Computed values

formula  symmetry  method  remark  formation energy [eV per atom]
TaW3  P4/mmm, no. 123  DFT-HSE06  -  -0.10
EuFeGe3  I4mm, no. 107  DFT-r2SCAN  -  -0.30
K2InBiBr6  R3, no. 146  DFT-PBEsol  -  -1.26
MgNiP  P4/nmm, no. 129  DFT (LDA)  -  -0.68
VNb  Cmmm, no. 65  RPA@r²SCAN  -  0.07
KLu2NbO6  C2/m, no. 12  DFT-HSE06  doubtful: it includes the strain energy of another functional's geometry  -3.14
KInSe2  P-3m1, no. 164  DFT-r2SCAN  -  -1.05
Sn4S2TeSe  Pm, no. 6  SCAN  doubtful: it includes the strain energy of another functional's geometry  -0.36